DFT results

| Crystal | Case | Functional | Remark | Minimum bond distance r_min(Hf–F) [Å] | Distance from Hf to its farthest bonded F neighbor [Å] | Minimum bond distance r_min(Hf–O) [Å] | Distance from Hf to its farthest bonded O neighbor [Å] |
|---|---|---|---|---|---|---|---|
| F-terminated m-HfO2(-111) (18.3 F nm⁻²) | surface Hf atom (bonded to 4 F and 4 O; 2.2 Å below the adsorbate-free surface's top heavy atom) beside intact adsorbed acetic acid, 0.76 nm⁻² coverage | r²SCAN+rVV10 | the surface is metastable, as it has a lower form; a bond of the surface opens | 1.89 | 2.25 | 2.08 | 2.42 |